First-principles data

Formula	Space group	Case	Theory	Lowest optical-branch frequency at the BZ center (negative for an imaginary mode) [cm^-1]
HgZn4SeTe4	Cm	-0.75% biaxial strain in the (001) plane	Stillinger-Weber (force field)	41.33
NaLiSn2Br6	R3, no. 146	-	PET-OMat-S (machine-learned potential)	38.20
AgPS3	Immm, no. 71	-	GGA-PBEsol	-119.9
TiIr2Ga	Fm-3m	-	HSE12	20.98